Calculated properties

At the r2SCAN-D4/SMD//B3LYP-D4 level, the aqueous oxidation of the Si-Sb bond of SiH2(OH)-SbH2 (a cluster model of antimony-doped silicon) by H2O2 with F⁻ (nonconcerted oxidation, 3 additional explicit H₂O, 1 M preformed etchant complex) (remark: this method missed its lab check; the change with temperature is unreliable) shows a log₁₀(k_TST/s⁻¹) per bond (80 °C, [preassociated etchant] = 1 M) of 3.2.